Computed values

- beta-Ga2O3 (C2/m), Mn on Ga's site, charge -1, spin 5/2, on the Ga site with 6 O at a mean 2.00 Å, about Cs symmetry, nucleus: Mn with 6 O at 2.06 to 2.25 Å, part of the defect and with the most spin: HSE06 (remark: transition-metal guests' couplings missed their lab check; the orbital term is left out, and may be large) A<sub>iso</sub>(⁵⁵Mn) -157 MHz, A<sub>aniso</sub>(⁵⁵Mn) (A∥ = A<sub>iso</sub> + 2A_aniso) -1.02 MHz
- tetragonal SrTiO3 (I4/mcm), Mn on Ti's site, charge -1, spin 2, about C1 symmetry, nucleus: Mn with 6 O at 1.92 to 2.10 Å, part of the defect and with the most spin: HSE06 (remark: transition-metal guests' couplings missed their lab check; some of the distortion may be the host's own; the orbital term is left out, and may be large) A<sub>iso</sub>(⁵⁵Mn) -133 MHz, A<sub>aniso</sub>(⁵⁵Mn) (A∥ = A<sub>iso</sub> + 2A_aniso) 32.3 MHz
- GaN (gallium mononitride), S<sub>N</sub>–Mn<sub>Ga</sub> pair, charge 0, spin 5/2, about Cs symmetry, nucleus: Mn with 3 N at 2.02 to 2.03 Å and 1 S at 2.33 Å, part of the defect and with the most spin: DD-PBE0 on HSE06 geometries (remark: transition-metal guests' couplings missed their lab check; the orbital term is left out, and may be large) A<sub>iso</sub>(⁵⁵Mn) -63.9 MHz, A<sub>aniso</sub>(⁵⁵Mn) (A∥ = A<sub>iso</sub> + 2A_aniso) -3.22 MHz
- monoclinic ZrO2 (P21/c), Mn on Zr's site, charge 0, spin 3/2, about C1 symmetry, nucleus: Mn with 6 O at 1.84 to 2.16 Å, part of the defect and with the most spin: HSE06 (remark: transition-metal guests' couplings missed their lab check; the orbital term is left out, and may be large) A<sub>iso</sub>(⁵⁵Mn) -125 MHz, A<sub>aniso</sub>(⁵⁵Mn) (A∥ = A<sub>iso</sub> + 2A_aniso) 4.79 MHz